First-principles data

| formula | space group | method | N K-edge linear dichroism [Mb] | redshift of the first nitrogen K-edge peak from the conduction band onset by the Bethe-Salpeter equation [eV] |
|---|---|---|---|---|
| NOBr | P21/c | BSE on r2SCAN | 16.56 | 3.1 |